Calculations on the near-interfacial Ti_Si defect with H incorporated in Si₄O₅N₂-on-Si(001) (3.1 Å into the Si from interface 1) with HSE06 hybrid DFT (remark: one site in one model; this method missed its lab check) yield an isotropic HFCC (47Ti) of the atom with the largest spin population, charge state 0 of 9.8 MHz.